compound  system  method  remark  maximum stable defect charge q [e]  minimum stable defect charge q [e]
rhombohedral LAO  defect pair of hafnium replacing aluminum and strontium replacing lanthanum (Hf_{Al}–Sr_{La})  HSE  shallow levels aren't counted  2  0